First-principles data

According to DD-PBE0 on HSE06 geometries, Li at the Zn position (Li_Zn) in InGaZnO4 [P2/m, #10] (Ga and Zn ordered in rows, charge 0, spin 1/2, about C1 symmetry, nucleus: Li with 4 O at 1.95 to 2.03 Å, part of the defect, 2.03 Å from the atom with the most spin) has an isotropic ⁷Li hyperfine coupling a of -2.92 MHz, an axial ⁷Li hyperfine coupling b (A∥ = a + 2b) of 2.53 MHz, a quadrupole coupling eQVzz/h of ⁷Li of -0.13 MHz and a net spin on the atom (in its Voronoi cell) of -0.005 electrons.
According to RPBE//rev-vdW-DF2, dissociation of adsorbed N2 into 2 adsorbed N atoms on Mo(110) at a B precoverage of 23.2 nm⁻² (1.12 nm² cell) (remark: not checked against measurements) has a reaction energy (each species adsorbed separately) of -2.12 eV.
According to transition-state theory on optB88-vdW//r2SCAN+rVV10, pentakis(dimethylamido)tantalum adsorbed on a full inhibitor layer of acetylacetone (enol) (bound by Hacac → C5H7O2* + ½ H2; 2.7 per nm²) on bare W(110) slab (1.48 nm² cell) (remark: not checked against measurements; with estimated vibrations) has a Arrhenius activation energy of molecular desorption (250 °C) of 0.88 eV, a log10 of the rate constant of molecular desorption in s⁻¹ (150 °C) of 9.2, a log10 of the rate constant of molecular desorption in s⁻¹ (250 °C) of 11.2 and a log10 of the rate constant of molecular desorption in s⁻¹ (350 °C) of 12.5.
According to PBE0-D3(BJ)//ωB97X-D3(BJ), gaseous Zr(OMe) (name: methoxozirconium) (remark: not checked against measurements) has a vertical ionization energy of 5.81 eV, an adiabatic ionization energy of 5.77 eV, a vertical electron affinity of 0.44 eV, an adiabatic electron affinity of 0.53 eV and an anion vertical detachment energy of 0.63 eV.
At the r2SCAN+rVV10 level, the GaF3 adsorption complex on clean Cu(111) (coverage 1.14 per nm², intact) shows a deformation energy of the surface of 0.07 eV, a deformation energy of the adsorbate of 1.56 eV, an interaction energy of the deformed adsorbate and surface of -3.45 eV, a nonlocal dispersion term of the adsorption energy of -0.30 eV, a zero-point energy change on adsorption of 0.01 eV and a highest harmonic wavenumber of the adsorbate of 683 cm-1.
At the r2SCAN level, an O atom (neighbours Zn at 1.91 Å (which has 4 O), In at 2.20 Å (5 O), In at 2.21 Å (6 O), In at 2.26 Å (4 O); 1.77 Å from the defect) at an O vacancy (charge +1; the missing O was bonded to 1 In and 3 Zn; nearest metals Zn at 1.7 Å, In at 1.8 Å, Zn at 2.2 Å, Zn at 2.7 Å and In at 3.2 Å) in amorphous In-Zn-O with In:Zn = 1:2 (remark: a learned potential made the glass; it may ionize in a larger cell; this form is never the stable one in HSE06) shows a net s spin on the atom (in its PAW sphere) of 0.010 electrons and a net p spin on the atom (in its PAW sphere) of 0.044 electrons.
At the a collision-limit estimate on ωB97M-V//PBE0-D3(BJ) level, the gas-phase reaction InCl2 → InCl + Cl (remark: not checked against measurements) shows a log10 of an upper bound on the high-pressure rate constant in s⁻¹ (200 °C) of -5.3, a log10 of an upper bound on the high-pressure rate constant in s⁻¹ (300 °C) of -1.7 and a log10 of an upper bound on the high-pressure rate constant in s⁻¹ (400 °C) of 0.8.
According to RPBE//r2SCAN+rVV10, the etch step (*O)3TiF + HCl(g) → (*O)2TiClF···*OH (HCl adding across the Ti-O back bond; Ti in place of the reacting Si atom) on α-cristobalite SiO2(101) at a single-silanol coverage of 4.9 groups/nm² (1.63 nm² cell) (remark: not checked against measurements) has an adsorption energy before reaction (negative if bound) of -0.14 eV, a reaction energy (from the separated reactants to the product) of 0.14 eV and a reaction energy (from the separated reactants to the product, at the best site found) of -0.23 eV.
According to r2SCAN, antisite Ga on the As sublattice (Ga_As) in CuAu-type In0.5Ga0.5As (In and Ga in alternate (001) planes (the real alloy is mostly random), charge 0) (remark: such values missed their lab check, which had only other elements; one k-point can split like atoms by about 0.3 eV) has an initial-state Ga 2p binding-energy shift from the perfect crystal (one atom 0.0 Å from the defect's centre) of -0.62 eV, an initial-state Ga 2p binding-energy shift from the perfect crystal (mean over 2 atoms 2.4 Å from the defect's centre) of -0.57 eV, an initial-state In 3d binding-energy shift from the perfect crystal (mean over 2 atoms 2.7 Å from the defect's centre) of 0.20 eV and an initial-state In 3d binding-energy shift from the perfect crystal (mean over 2 atoms 4.5 Å from the defect's centre) of -0.03 eV.
At the r2SCAN-D4/SMD//B3LYP-D4 level, the aqueous oxidation of the Si-Si bond of SiH-Si at a corner of a ten-atom cage cut from silicon and capped with H, as on a (111) face (a cluster model of silicon) by HO2⁻ (3 further explicit waters, etchant at 1 mol/L, multistep oxidation) (remark: this method missed its lab check; the change with temperature is unreliable) shows a log10 of the Eyring rate per bond in s⁻¹ (80 °C, 1 mol/L of etchant) of 6.4.
At the PBE0-D3(BJ) level, the gas-phase reaction SiMe3(NC4H8) → SiMe3 + NC4H8 (NC4H8: pyrrolidino) (remark: not checked against measurements) shows a bond dissociation enthalpy at 298 K of 369.0 kJ/mol and a reaction entropy at 298 K and 1 bar of 183 J/(mol K).
At the rev-vdW-DF2 level, the band of the Si-H stretch of SiH bonded to three Si (one mode per cell) at the reacting site after the step H2O(g) → OH* + H* (at the two atoms of one dimer (bare Si and bare Si)) on clean, 2×1-reconstructed (001) face of silicon (2.4 nm² cell) (remark: the product may have lower forms) shows a harmonic wavenumber of 2084 cm-1.